Crystal; System; Theory; Remark; d_min(Co–Te), q = +1 [angstrom]
trigonal Te; cobalt interstitial; DD-RSH-CAM; this charge state isn't settled; 2.71